Calculated properties

Within rev-vdW-DF2 on r2SCAN+rVV10 geometries, the reaction Si-O + H2S → Si-SH + H-O of one molecule with one Si-O bond in vitreous SiO2 (at one 1.63 Å bond picked for a low transition state, with the attacked Si bonded to 4 O, and the leaving O to 2 Si at an angle of 117° to the bond) (remark: barely checked against measurements; a learned potential made the glass; probably about 0.2 eV too low, to judge by coupled cluster on molecules) is found to have a barrier height ΔE‡ relative to the infinitely separated molecule and glass of 1.01 eV and an activation energy Ea from the lowest-energy pre-reaction state at the bond of 1.20 eV.